AlN(101̄0)-supported Nb_3 cluster (bare support), unreacted with the surface | DFT-PBEsol (remark: the same calculation in r2SCAN+rVV10 missed its lab check; the flat form isn't level) | heaped or upright form energy, taken relative to the flat-lying form: 1.64 eV